Simulation summary

At the r2SCAN+rVV10 level, the etch step (*O)2GeF2 + HF(g) → (*O)GeF3 + *OH (HF breaking the Ge-O back bond; once the site has reacted with 1 HF; Ge in place of the reacting Si atom) on hydroxylated α-cristobalite SiO2(101) (4.9 OH/nm², single silanols) (in-plane cell area of 1.63 nm²) shows a highest occupied orbital energy of the initial slab on the absolute vacuum scale of -8.33 eV, a vacuum-referenced lowest unoccupied eigenvalue of the slab prior to the step of -2.11 eV and a dipole change Δμ per cell along the outward surface normal (adsorbed-product state minus starting surface) of 0.24 e Å.
At the r2SCAN+rVV10 level, mixed H/Cl-terminated Si(100)-(2×1), made from the one-H-per-dimer-atom surface by replacing 5.1 H per nm² with Cl (cell area 1.18 nm²) (remark: this method missed its lab check on level shifts) shows a VBM position of the slab on the absolute vacuum scale of -6.06 eV and a slab EC relative to the vacuum level of -4.72 eV.